Simulation summary

Formula; Space group; System; Functional; Remark; Result
BaSbAs; P21/m, #11; +0.5% uniaxial strain along [001]; r2SCAN; -; "maximum first-shell Sb–neighbour separation r_max 2.904 Å; mean lateral strain ε_lat -0.131 %"
AgSbS16F6; C2/c, #15; at 1.5 GPa; r2SCAN+D3(BJ); -; "maximum first-shell Sb–neighbour separation r_max 1.901 Å; ΔV/V -7.944 %"
Ni6Pd2Sn3Sb; Pmm2, #25; -; r2SCAN; -; maximum first-shell Sb–neighbour separation r_max 2.923 Å
arsenopyrite-type RhSb2; -; +1.2% uniaxial strain along [100]; r2SCAN; -; "maximum first-shell Sb–neighbour separation r_max 2.882 Å; mean lateral strain ε_lat -0.336 %"
Ti4Ru6Bi2SbAs; Cm, #8; -2% biaxial strain in the (001) plane; r2SCAN; -; "maximum first-shell Sb–neighbour separation r_max 3.138 Å; (001) out-of-plane strain 1.868 %"
Zn3Sb2; C2/m, #12; +1.2% biaxial strain in the (010) plane; r2SCAN; -; "maximum first-shell Sb–neighbour separation r_max 3.526 Å; (010) out-of-plane strain -0.573 %"
SbPOCl8; Pnma, #62; at 1 GPa; r2SCAN+D3(BJ); -; "maximum first-shell Sb–neighbour separation r_max 2.390 Å; ΔV/V -6.811 %"
Sb4Ta2O11; P-1, #2; -1.5% biaxial strain in the (001) plane; r2SCAN; doubtful: a label or description may not fit the structure that was computed; maximum first-shell Sb–neighbour separation r_max 2.594 Å